Task: estimate the r2SCAN result for rock-salt BrNa.
Answer: a 5.932 Å, calculated density 3.274 g/cm^3, average nearest-neighbor distance 2.966 Å, shortest Br–neighbor distance in the first coordination shell 2.966 Å and largest Br–ligand distance in the first coordination shell 2.966 Å
In the lab, it shows a = 5.95 Å (rock salt, X-ray diffraction) and a density of 3.2 g/cm³ (cubic, 298 K).